First-principles data

La2CoPd in Amm2 by r2SCAN => electrons per atom (filled shells, Co 3d) 7.8, band centre from the Fermi level (filled shells, Co 3d) -1.60 eV
La4Ni2GaGe4 in C2/m by r2SCAN => electrons per atom (filled shells, Ge 4p) 2.9, band centre from the Fermi level (filled shells, Ge 4p) -2.42 eV
C13H20O2 in Cc by r2SCAN+rVV10 => electrons per atom (filled shells, C 2p) 2.9, band centre from the valence band top (filled shells, C 2p) -4.47 eV, electrons per atom (filled shells, H 1s) 0.7, band centre from the valence band top (filled shells, H 1s) -4.89 eV, electrons per atom (filled shells, O 2p) 4.7, band centre from the valence band top (filled shells, O 2p) -3.49 eV
CaLa2Au2 in P4/mbm by r2SCAN => electrons per atom (filled shells, La 5d) 2.4, band centre from the Fermi level (filled shells, La 5d) -1.88 eV, electrons per atom (filled shells, La 4f) 0.2, band centre from the Fermi level (filled shells, La 4f) -1.93 eV, electrons per atom (filled shells, Au 5d) 9.6, band centre from the Fermi level (filled shells, Au 5d) -4.95 eV
CoCrGeO6 in P4_2nm by r2SCAN+U => electrons per atom (filled shells, Co 3d) 7.1, band centre from the Fermi level (filled shells, Co 3d) -2.92 eV, electrons per atom (filled shells, Cr 3d) 3.9, band centre from the Fermi level (filled shells, Cr 3d) -3.63 eV, electrons per atom (filled shells, Ge 4s) 0.6, band centre from the Fermi level (filled shells, Ge 4s) -8.30 eV
Ra2I3Br in C2/m by r2SCAN+rVV10 => electrons per atom (filled shells, I 5p) 5.8, band centre from the valence band top (filled shells, I 5p) -1.00 eV, electrons per atom (filled shells, Br 4p) 5.8, band centre from the valence band top (filled shells, Br 4p) -1.58 eV
Ce2AsON in P3m1 by r2SCAN => electrons per atom (filled shells, Ce 5d) 1.8, band centre from the valence band top (filled shells, Ce 5d) -3.02 eV, electrons per atom (filled shells, Ce 4f) 1.0, band centre from the valence band top (filled shells, Ce 4f) -1.25 eV, electrons per atom (filled shells, As 4s) 1.5, band centre from the valence band top (filled shells, As 4s) -9.40 eV
PbSiO3 in P2/c by r2SCAN => electrons per atom (filled shells, Pb 6s) 1.8, band centre from the valence band top (filled shells, Pb 6s) -5.38 eV, electrons per atom (filled shells, Pb 6p) 1.0, band centre from the valence band top (filled shells, Pb 6p) -3.09 eV, electrons per atom (filled shells, Si 3p) 0.9, band centre from the valence band top (filled shells, Si 3p) -4.93 eV
Mg3Pt2In in Fd-3m by r2SCAN => electrons per atom (filled shells, Pt 5d) 9.3, band centre from the Fermi level (filled shells, Pt 5d) -3.31 eV, electrons per atom (filled shells, In 5s) 1.4, band centre from the Fermi level (filled shells, In 5s) -5.98 eV, electrons per atom (filled shells, In 5p) 2.7, band centre from the Fermi level (filled shells, In 5p) -3.67 eV
CsK2Pb2Br7 in Imm2 by r2SCAN+rVV10 => electrons per atom (filled shells, Cs 5p) 6.0, band centre from the valence band top (filled shells, Cs 5p) -7.46 eV, electrons per atom (filled shells, K 3p) 6.0, band centre from the valence band top (filled shells, K 3p) -12.40 eV, electrons per atom (filled shells, Pb 6s) 2.0, band centre from the valence band top (filled shells, Pb 6s) -6.78 eV
Sr2ZnRuO6 in P21/c by r2SCAN => electrons per atom (filled shells, Zn 3d) 9.9, band centre from the Fermi level (filled shells, Zn 3d) -4.87 eV, electrons per atom (filled shells, Ru 4d) 5.4, band centre from the Fermi level (filled shells, Ru 4d) -4.87 eV, electrons per atom (filled shells, O 2p) 5.1, band centre from the Fermi level (filled shells, O 2p) -2.77 eV
Bi(SeO3)Br in P212121 by r2SCAN => electrons per atom (filled shells, Bi 6s) 1.9, band centre from the valence band top (filled shells, Bi 6s) -8.32 eV, electrons per atom (filled shells, Bi 6p) 1.4, band centre from the valence band top (filled shells, Bi 6p) -3.37 eV, electrons per atom (filled shells, Se 4p) 2.1, band centre from the valence band top (filled shells, Se 4p) -4.68 eV
SrMg3In4 in P4/mmm by r2SCAN => electrons per atom (filled shells, In 5s) 1.6, band centre from the Fermi level (filled shells, In 5s) -5.20 eV, electrons per atom (filled shells, In 5p) 2.7, band centre from the Fermi level (filled shells, In 5p) -2.44 eV
Pd6Cu2Zn in Fmmm by r2SCAN => electrons per atom (filled shells, Pd 4d) 9.4, band centre from the Fermi level (filled shells, Pd 4d) -2.47 eV, electrons per atom (filled shells, Cu 3d) 9.8, band centre from the Fermi level (filled shells, Cu 3d) -2.12 eV, electrons per atom (filled shells, Zn 3d) 10, band centre from the Fermi level (filled shells, Zn 3d) -6.94 eV
NiPdPtZn in I-4m2 by r2SCAN => electrons per atom (filled shells, Ni 3d) 8.7, band centre from the Fermi level (filled shells, Ni 3d) -2.08 eV, electrons per atom (filled shells, Pd 4d) 9.4, band centre from the Fermi level (filled shells, Pd 4d) -3.24 eV, electrons per atom (filled shells, Pt 5d) 9.2, band centre from the Fermi level (filled shells, Pt 5d) -3.39 eV
BaPt4Ga2 in P4_2/mnm by r2SCAN => electrons per atom (filled shells, Ba 5p) 5.9, band centre from the Fermi level (filled shells, Ba 5p) -13.20 eV, electrons per atom (filled shells, Pt 5d) 9.1, band centre from the Fermi level (filled shells, Pt 5d) -3.18 eV, electrons per atom (filled shells, Ga 4s) 1.3, band centre from the Fermi level (filled shells, Ga 4s) -6.90 eV
BaCu6Te6Se in P2 by r2SCAN => electrons per atom (filled shells, Ba 5p) 6.0, band centre from the Fermi level (filled shells, Ba 5p) -14.15 eV, electrons per atom (filled shells, Cu 3d) 9.8, band centre from the Fermi level (filled shells, Cu 3d) -2.74 eV, electrons per atom (filled shells, Te 5s) 1.8, band centre from the Fermi level (filled shells, Te 5s) -11.93 eV
Sc8GeP3Te4 in R-3m by r2SCAN => electrons per atom (filled shells, Sc 3d) 1.8, band centre from the Fermi level (filled shells, Sc 3d) -2.84 eV, electrons per atom (filled shells, Ge 4s) 1.4, band centre from the Fermi level (filled shells, Ge 4s) -8.72 eV, electrons per atom (filled shells, Ge 4p) 3.4, band centre from the Fermi level (filled shells, Ge 4p) -2.18 eV
Sc12Ni5Sb in Immm by r2SCAN => electrons per atom (filled shells, Sc 3d) 1.9, band centre from the Fermi level (filled shells, Sc 3d) -1.52 eV, electrons per atom (filled shells, Ni 3d) 8.9, band centre from the Fermi level (filled shells, Ni 3d) -2.32 eV, electrons per atom (filled shells, Sb 5s) 1.6, band centre from the Fermi level (filled shells, Sb 5s) -10.29 eV
C10H22O4SeSn2 in P-1 by r2SCAN+rVV10 => electrons per atom (filled shells, C 2p) 3.1, band centre from the valence band top (filled shells, C 2p) -4.30 eV, electrons per atom (filled shells, O 2p) 4.7, band centre from the valence band top (filled shells, O 2p) -3.80 eV, electrons per atom (filled shells, Se 4p) 3.9, band centre from the valence band top (filled shells, Se 4p) -1.78 eV
Tl4Sb2S5 in Cm by r2SCAN+rVV10 => electrons per atom (filled shells, Tl 6s) 1.8, band centre from the valence band top (filled shells, Tl 6s) -4.63 eV, electrons per atom (filled shells, Tl 6p) 1.0, electrons per atom (filled shells, Sb 5s) 1.7, band centre from the valence band top (filled shells, Sb 5s) -8.92 eV, electrons per atom (filled shells, Sb 5p) 2.5
Nb3Be2 in P4/mbm by r2SCAN => electrons per atom (filled shells, Nb 4d) 4.1, band centre from the Fermi level (filled shells, Nb 4d) -1.47 eV
MgGaRhO4 in P4_122 by r2SCAN => electrons per atom (filled shells, Ga 4s) 0.5, band centre from the valence band top (filled shells, Ga 4s) -7.35 eV, electrons per atom (filled shells, Ga 4p) 0.7, band centre from the valence band top (filled shells, Ga 4p) -5.42 eV, electrons per atom (filled shells, Rh 4d) 7.3, band centre from the valence band top (filled shells, Rh 4d) -2.44 eV
VCrMn2 in Fm-3m by r2SCAN => electrons per atom (filled shells, V 3d) 4.0, band centre from the Fermi level (filled shells, V 3d) -1.92 eV, electrons per atom (filled shells, Cr 3d) 5.0, band centre from the Fermi level (filled shells, Cr 3d) -2.75 eV, electrons per atom (filled shells, Mn 3d) 5.6, band centre from the Fermi level (filled shells, Mn 3d) -3.07 eV